According to scalar-relativistic r2SCAN, a pair of neutral Se and Sr atoms in vacuum (lowest potential curve found, separated-atom asymptote set to zero) (remark: not checked against measurements) has an E_int at R = 1.3 Å of 51.57 eV, an E_int at R = 1.4 Å of 35.17 eV, an E_int at R = 1.5 Å of 23.67 eV, an E_int at R = 1.6 Å of 15.73 eV, an E_int at R = 1.8 Å of 5.568 eV and an E_int at R = 2 Å of 0.164 eV.

At the scalar-relativistic r2SCAN level, a pair of neutral Mg and P atoms in vacuum (lowest potential curve found, separated-atom asymptote set to zero) (remark: not checked against measurements) shows an E_int at R = 0.9 Å of 70.01 eV, an E_int at R = 1 Å of 47.63 eV, an E_int at R = 1.1 Å of 33.46 eV, an E_int at R = 1.2 Å of 23.96 eV, an E_int at R = 1.3 Å of 17.23 eV and an E_int at R = 1.4 Å of 12.29 eV.

According to scalar-relativistic PBE0, an isolated pair of neutral Sc and Zn atoms (lowest electronic state found, relative to the separate atoms) (remark: not checked against measurements) has an E_int at R = 0.2 Å of 11542.5 eV, an E_int at R = 0.25 Å of 7024.4 eV, an E_int at R = 0.3 Å of 4524.0 eV, an E_int at R = 0.35 Å of 3076.9 eV, an E_int at R = 0.4 Å of 2192.0 eV and an E_int at R = 0.45 Å of 1595.8 eV.

At the scalar-relativistic LDA level, an isolated pair of neutral B and Sr atoms (lowest electronic state found, relative to the separate atoms) (remark: not checked against measurements) shows an E_int at R = 0.9 Å of 66.18 eV, an E_int at R = 1 Å of 41.71 eV, an E_int at R = 1.1 Å of 26.42 eV, an E_int at R = 1.2 Å of 16.99 eV, an E_int at R = 1.3 Å of 11.15 eV and an E_int at R = 1.4 Å of 7.443 eV.

According to scalar-relativistic Hartree-Fock, an isolated pair of neutral Ru and Cd atoms (lowest electronic state found, relative to the separate atoms) (remark: not checked against measurements) has an E_int at R = 2.4 Å of 0.946 eV and an E_int at R = 2.6 Å of 0.365 eV.

At the scalar-relativistic LDA level, a pair of neutral Ni and Br atoms in vacuum (lowest potential curve found, separated-atom asymptote set to zero) (remark: not checked against measurements) shows an E_int at R = 0.6 Å of 861.2 eV, an E_int at R = 0.7 Å of 500.6 eV, an E_int at R = 0.8 Å of 287.4 eV, an E_int at R = 0.9 Å of 164.1 eV, an E_int at R = 1 Å of 96.40 eV and an E_int at R = 1.1 Å of 57.76 eV.

According to scalar-relativistic MP2, a pair of neutral Ti and As atoms in vacuum (lowest potential curve found, separated-atom asymptote set to zero) (remark: not checked against measurements; less sure, as one determinant describes the pair poorly) has an E_int at R = 1.2 Å of 43.72 eV, an E_int at R = 1.6 Å of 6.103 eV and an E_int at R = 2 Å of -0.964 eV.

At the scalar-relativistic ωB97M-V level, a pair of neutral As and Lu atoms in vacuum (lowest potential curve found, separated-atom asymptote set to zero) (remark: not checked against measurements) shows an E_int at R = 0.35 Å of 8150.9 eV, an E_int at R = 0.4 Å of 5504.6 eV, an E_int at R = 0.45 Å of 3856.3 eV, an E_int at R = 0.5 Å of 2773.8 eV, an E_int at R = 0.6 Å of 1484.0 eV and an E_int at R = 0.7 Å of 814.4 eV.

At the scalar-relativistic PBE0 level, a pair of neutral Si and K atoms in vacuum (lowest potential curve found, separated-atom asymptote set to zero) (remark: not checked against measurements) shows an E_int at R = 1.6 Å of 7.947 eV, an E_int at R = 1.8 Å of 4.009 eV, an E_int at R = 2 Å of 1.963 eV, an E_int at R = 2.2 Å of 0.377 eV, an E_int at R = 2.4 Å of -0.691 eV and an E_int at R = 2.6 Å of -1.274 eV.

At the scalar-relativistic LDA level, a pair of neutral Fe and Hg atoms in vacuum (lowest potential curve found, separated-atom asymptote set to zero) (remark: not checked against measurements) shows an E_int at R = 0.8 Å of 442.0 eV, an E_int at R = 0.9 Å of 267.9 eV, an E_int at R = 1 Å of 168.4 eV, an E_int at R = 1.1 Å of 108.5 eV, an E_int at R = 1.2 Å of 70.51 eV and an E_int at R = 1.3 Å of 46.20 eV.

At the scalar-relativistic ωB97M-V level, a pair of neutral Fe and As atoms in vacuum (lowest potential curve found, separated-atom asymptote set to zero) (remark: not checked against measurements) shows an E_int at R = 0.25 Å of 8972.7 eV, an E_int at R = 0.3 Å of 5855.2 eV, an E_int at R = 0.35 Å of 4012.6 eV, an E_int at R = 0.4 Å of 2706.2 eV, an E_int at R = 0.45 Å of 1878.5 eV and an E_int at R = 0.5 Å of 1347.3 eV.

At the scalar-relativistic LDA level, a pair of neutral Kr and Cd atoms in vacuum (lowest potential curve found, separated-atom asymptote set to zero) (remark: not checked against measurements) shows an E_int at R = 2.2 Å of 2.227 eV, an E_int at R = 2.4 Å of 1.115 eV, an E_int at R = 2.6 Å of 0.535 eV, an E_int at R = 2.8 Å of 0.229 eV, an E_int at R = 3 Å of 0.070 eV and an E_int at R = 3.25 Å of -0.019 eV.

At the scalar-relativistic PBE0 level, a pair of neutral P and Sn atoms in vacuum (lowest potential curve found, separated-atom asymptote set to zero) (remark: not checked against measurements) shows an E_int at R = 0.6 Å of 816.5 eV, an E_int at R = 0.7 Å of 497.5 eV, an E_int at R = 0.8 Å of 299.8 eV, an E_int at R = 0.9 Å of 184.5 eV, an E_int at R = 1 Å of 117.4 eV and an E_int at R = 1.1 Å of 76.75 eV.

At the scalar-relativistic LDA level, a pair of neutral Zn and Tc atoms in vacuum (lowest potential curve found, separated-atom asymptote set to zero) (remark: not checked against measurements) shows an E_int at R = 1.3 Å of 33.41 eV, an E_int at R = 1.4 Å of 21.40 eV, an E_int at R = 1.5 Å of 13.38 eV, an E_int at R = 1.6 Å of 8.014 eV, an E_int at R = 1.8 Å of 2.306 eV and an E_int at R = 2 Å of 0.071 eV.

At the scalar-relativistic PBE0 level, the Sb–Sb pair (neutral atoms, isolated) (lowest potential curve found, separated-atom asymptote set to zero) (remark: not checked against measurements) shows an E_int at R = 1.4 Å of 53.99 eV, an E_int at R = 1.5 Å of 35.54 eV, an E_int at R = 1.6 Å of 22.98 eV, an E_int at R = 1.8 Å of 8.250 eV, an E_int at R = 2 Å of 1.262 eV and an E_int at R = 2.2 Å of -1.742 eV.

According to scalar-relativistic Hartree-Fock, a pair of neutral N and Ne atoms in vacuum (lowest potential curve found, separated-atom asymptote set to zero) (remark: not checked against measurements) has an E_int at R = 0.3 Å of 769.6 eV, an E_int at R = 0.35 Å of 540.0 eV, an E_int at R = 0.4 Å of 382.9 eV, an E_int at R = 0.45 Å of 274.9 eV, an E_int at R = 0.5 Å of 199.6 eV and an E_int at R = 0.6 Å of 108.5 eV.

At the scalar-relativistic CCSD(T) level, a pair of neutral Mn and Tl atoms in vacuum (lowest potential curve found, separated-atom asymptote set to zero) (remark: not checked against measurements; lacks spin-orbit coupling, which matters here) shows an E_int at R = 1 Å of 184.9 eV, an E_int at R = 1.1 Å of 122.7 eV, an E_int at R = 1.2 Å of 82.87 eV, an E_int at R = 1.3 Å of 56.32 eV, an E_int at R = 1.4 Å of 38.59 eV and an E_int at R = 1.5 Å of 25.85 eV.

At the scalar-relativistic LDA level, a pair of neutral Na and Cd atoms in vacuum (lowest potential curve found, separated-atom asymptote set to zero) (remark: not checked against measurements) shows an E_int at R = 1.8 Å of 4.008 eV, an E_int at R = 2 Å of 1.960 eV, an E_int at R = 2.2 Å of 0.867 eV, an E_int at R = 2.4 Å of 0.274 eV, an E_int at R = 2.6 Å of -0.038 eV and an E_int at R = 2.8 Å of -0.190 eV.

At the scalar-relativistic r2SCAN level, a pair of neutral Ag and Pt atoms in vacuum (lowest potential curve found, separated-atom asymptote set to zero) (remark: not checked against measurements; lacks spin-orbit coupling, which matters here) shows an E_int at R = 1.1 Å of 177.7 eV, an E_int at R = 1.2 Å of 114.5 eV, an E_int at R = 1.3 Å of 73.42 eV, an E_int at R = 1.4 Å of 46.62 eV, an E_int at R = 1.5 Å of 29.23 eV and an E_int at R = 1.6 Å of 17.89 eV.

According to scalar-relativistic r2SCAN, a pair of neutral Tc and Lu atoms in vacuum (lowest potential curve found, separated-atom asymptote set to zero) (remark: not checked against measurements) has an E_int at R = 0.35 Å of 10210.9 eV, an E_int at R = 0.4 Å of 6983.7 eV, an E_int at R = 0.45 Å of 4889.3 eV, an E_int at R = 0.5 Å of 3431.4 eV, an E_int at R = 0.6 Å of 1790.3 eV and an E_int at R = 0.7 Å of 1009.1 eV.

According to scalar-relativistic ωB97M-V, a pair of neutral H and Fe atoms in vacuum (lowest potential curve found, separated-atom asymptote set to zero) (remark: not checked against measurements) has an E_int at R = 1.2 Å of -0.846 eV and an E_int at R = 1.3 Å of -1.557 eV.

At the scalar-relativistic PBE0 level, a pair of neutral P and Br atoms in vacuum (lowest potential curve found, separated-atom asymptote set to zero) (remark: not checked against measurements) shows an E_int at R = 0.2 Å of 9869.3 eV, an E_int at R = 0.25 Å of 6109.4 eV, an E_int at R = 0.3 Å of 3962.5 eV, an E_int at R = 0.35 Å of 2699.5 eV, an E_int at R = 0.4 Å of 1925.4 eV and an E_int at R = 0.45 Å of 1424.4 eV.

At the scalar-relativistic Hartree-Fock level, a pair of neutral F and Tc atoms in vacuum (lowest potential curve found, separated-atom asymptote set to zero) (remark: not checked against measurements) shows an E_int at R = 0.5 Å of 783.1 eV, an E_int at R = 0.6 Å of 427.3 eV, an E_int at R = 0.7 Å of 234.6 eV, an E_int at R = 0.8 Å of 133.5 eV, an E_int at R = 0.9 Å of 79.16 eV and an E_int at R = 1 Å of 48.48 eV.

According to scalar-relativistic r2SCAN, a pair of neutral Mn and Pd atoms in vacuum (lowest potential curve found, separated-atom asymptote set to zero) (remark: not checked against measurements) has an E_int at R = 0.25 Å of 11652.9 eV, an E_int at R = 0.3 Å of 7489.9 eV, an E_int at R = 0.35 Å of 5029.5 eV, an E_int at R = 0.4 Å of 3501.9 eV, an E_int at R = 0.45 Å of 2507.9 eV and an E_int at R = 0.5 Å of 1846.0 eV.